## intermetallic FeRh3Pt12 in P4/mmm
r2SCAN meta-GGA results
electrons per atom (filled shells, Fe 3d): 6.4
band centre from the Fermi level (filled shells, Fe 3d): -4.08 eV
electrons per atom (filled shells, Rh 4d): 8.2
band centre from the Fermi level (filled shells, Rh 4d): -2.57 eV
electrons per atom (filled shells, Pt 5d): 8.9
band centre from the Fermi level (filled shells, Pt 5d): -3.64 eV